r²SCAN + T-matrix and Boltzmann transport run on α-Ga2O3 in R-3c, Mo on Ga's site, charge +3, no free-carrier scattering, 1e20 defects/cm³, averaged over directions (remark: this method missed its lab check on dopants that give free carriers; the defect's scattering is probably a little low; the change in the bonds probably reaches beyond the atoms calculated) finished: phonon thermal conductivity degradation (T = 300 K) = 18 %, additional thermal resistivity at 300 K = 13 m K/kW
CCSD(T)//ωB97X-D3(BJ) run on dipolar dissociation (DD) channel e⁻ + AlCl(OSiH₃) → [SiH₃O]⁻ + [AlCl]⁺ + e⁻ (gas phase) (remark: not checked against measurements) finished: reaction threshold energy from thermochemistry at 0 K = 9.73 eV
DFT (r2SCAN) run on low quartz (silicon(IV) oxide), point defect Sb_Si, net spin 0 μB at charge +1 and 1 μB at charge 0 (remark: one vibration describes it poorly; such values missed their lab check) finished: electron–phonon coupling strength (Huang–Rhys factor) in charge state +1, from the geometry of charge state 0 = 74, effective phonon energy ħΩ in charge state +1, along the +1/0 configuration coordinate = 22 meV, electron–phonon coupling strength (Huang–Rhys factor) in charge state 0, from the geometry of charge state +1 = 52, effective phonon energy ħΩ in charge state 0, along the +1/0 configuration coordinate = 27 meV, emission FWHM at 0 K for electron capture in charge state +1 = 0.49 eV, 0 K emission peak width (FWHM) for capture of a VBM hole by the 0 charge state = 0.60 eV
r²SCAN+rVV10 run on bare cobalt(0001), MoCl5 adsorbed on a full inhibitor layer of acetic acid (bound by AcOH → C2H3O2* + ½ H2; 6.8 per nm²), 1.47 nm² cell (remark: not checked against measurements; the adsorbed precursor is ionized, so this holds only at about one per cell) finished: E_ads of the molecule (negative = bound) = -1.79 eV
r²SCAN-D4/SMD//B3LYP-D4 run on cleavage of the Si–N bond of the silicon nitride cluster model Si(NHSiH₃)(NH₂)₂-NH₂ by H₃PO₄ in aqueous solution, 3 further explicit waters, etchant at 1 mol/L, associative path (remark: this method missed its lab check) finished: Gibbs free energy of TS4 (Si–O bond formation) relative to the separated reactants at 25 °C = -38.9 kJ mol⁻¹, ΔG for forming the fourth intermediate, an adduct, from the isolated reactants at 25 °C = -110.0 kJ mol⁻¹, G(TS5, Si–N cleavage) − G(separated reactants) at 25 °C = -71.7 kJ mol⁻¹, free energy of the product complex with respect to the isolated reactants at 25 °C = -130.2 kJ mol⁻¹
LAK on r²SCAN geometries run on underdense amorphous InGaZnO₄ of density 5.53 g/cm³, In atom (neighbours O at 2.05, 2.09, 2.10, 2.20 and 2.23 Å; nearest metal Ga at 3.07 Å; 3.52 Å from the defect) at interstitial H (charge 0; as H on metal; nearest metals Zn at 1.7 Å, Zn at 1.7 Å, Ga at 3.0 Å, Zn at 3.3 Å and In at 3.4 Å) (remark: a learned potential made the glass; the structure isn't a minimum in HSE06; the isotropic part lacks core polarization; this form is never the stable one in HSE06) finished: isotropic hyperfine parameter a for In-115 = -28.3 MHz, weakest principal hyperfine coupling to the indium-115 nucleus = -27.6 MHz, A_mid(¹¹⁵In) (hyperfine principal value of intermediate magnitude) = -28.1 MHz, ¹¹⁵In HFCC (largest-magnitude principal component) = -29.1 MHz
harmonic transition-state theory on r²SCAN+rVV10//rev-vdW-DF2 run on CH₃C(CH₃)NH(a) → CH₃C(CH₃)N(a) + H(a) on the Mo(111) facet (remark: the same calculation in rev-vdW-DF2 missed its lab check on barriers) finished: base-10 logarithm of the forward reaction rate constant in s⁻¹ at 200 °C = 3.6, base-10 logarithm of the forward reaction rate constant in s⁻¹ at 300 °C = 5.4, base-10 logarithm of the forward reaction rate constant in s⁻¹ at 400 °C = 6.6, log₁₀(k_−1/s⁻¹), reverse step, per site with θ = 1 for each reacting adsorbate, T = 300 °C = 0.2, log10 of the reactive sticking coefficient at 300 °C = 0.0
B3LYP-D4/C-PCM run on sixth transition state in the aqueous cleavage of the Si-N bond of Si(NH2)2F-NHSiH3 (a cluster model of silicon nitride) by H2O2 (keeping its O-O bond), 3 further explicit waters, etchant at 1 mol/L, associative path; at this point: H transfer finished: d(Si–N) for the bond to the leaving group = 1.884 Å, unsigned wavenumber of the imaginary mode = 775 1/cm
r²SCAN on r²SCAN+rVV10 geometries run on Bi_Ba at the 180° domain wall parallel to (100) in the tetragonal phase of BaTiO₃, with a and b clamped to SrTiO3, charge +1, defect at (0, 0, 0) of the non-polar parent's cell, one defect per 65 Å² of wall (remark: not checked against measurements; the defect partly reverses its neighbours; uncorrected for its images' field, which can attract the wall) finished: defect–wall interaction energy, with attraction counted as positive = 0.001 eV, energy difference between the two domains (absolute value) = 0.000 eV
transition-state theory on ωB97M-V//r²SCAN+rVV10 run on amorphous HfO2 with 6.7 OH per nm², bis(ethylcyclopentadienyl)ruthenium adsorbed on a full inhibitor layer of (dimethylamino)trimethylsilane (bound by SiMe3(NMe2) + H* → SiC3H9* + C2H7N; 2.5 per nm²), less one molecule per cell,, 1.19 nm² cell, gas at 10 Pa (remark: not checked against measurements; one patch of a glass that a learned potential made; with estimated vibrations) finished: log10(equilibrium coverage) of the molecularly adsorbed species at 250 °C, as a fraction of sites and with reactions neglected = -3.4
r²SCAN ΔSCF on HSE06 geometries run on a-HfO₂ on a-In₃GaZn₂O₈, Hf atom (bonded to 5 O at 1.90 to 2.10 Å; 4.5 Å from the defect's centre; 1.6 Å into the amorphous HfO2 from the interface) at an O vacancy with added H (charge +3; 0.3 Å into the amorphous HfO2 from the interface) in a stack (remark: atoms' shifts narrowly missed their lab check; one small model of the interface; includes a wider rearrangement of the stack; atoms move off their sites; the passivant doesn't stay bonded at the defect; the frozen core made Hf's shifts 21% too large in test molecules) finished: ΔE_B(Hf 4f) relative to the same atom in the defect-free system = 0.72 eV
r²SCAN-D4//ωB97X-D3(BJ) run on gas-phase reaction MoOF4 + Si(OCH3)(OSiH3)3 → MoO(CH3O)F3 + SiF(OSiH3)3, second reactant: a molecular model of a methoxy group; surface modeled: silica (remark: not checked against measurements) finished: enthalpy barrier at 298 K with respect to the free reactants on the singlet potential energy surface = -3.2 kJ mol⁻¹
DFT (r2SCAN) run on CaF2 in Fm-3m, fluorite-type structure, in tension along [111], other stresses relaxed (remark: past the first instability in r2SCAN) finished: E_strain at tensile strain ε = 12.5% = 41.7 meV atom⁻¹, E_strain at tensile strain ε = 15% = 54.7 meV atom⁻¹, E_strain at tensile strain ε = 17.5% = 67.6 meV atom⁻¹, E_strain at tensile strain ε = 20% = 80.1 meV atom⁻¹
DFT (r2SCAN) run on ditantalum carbide (Ta₂C) in P3̄m1, migration of the W interstitial finished: Bader charge on W in the most stable configuration = -1.25 e, μ(W) in the lowest-energy state = 0.0 μ_B, defect-induced volume change upon relaxation, lowest-energy state = 24.2 Å^3, shortest W-C distance in the lowest-energy state = 2.41 Å, shortest W-Ta distance in the lowest-energy state = 2.43 Å
r²SCAN-D4//ωB97X-D3(BJ) run on gas-phase dissociative electron attachment e⁻ + SnHEt3 → SnHEt2 + C2H5⁻ (remark: not checked against measurements) finished: reaction threshold energy from thermochemistry at 0 K = 2.87 eV
r²SCAN-D4/SMD//B3LYP-D4 run on breaking of the germanium–germanium bond in Ge(GeH₃)(SiH₃)(OH)-GeH₃ (a molecular model of SiGe) by reaction with liquid water, 3 further explicit waters, in pure water, direct path with no adduct (remark: this method missed its lab check; ωB97M-V's barriers for Ge and SiGe are far above those from measured etch rates) finished: activation free energy at 25 °C (largest rise from the reactants or any earlier minimum) = 140.4 kJ mol⁻¹, log10 of the Eyring rate constant per bond (s⁻¹) in pure water at 25 °C = -11.8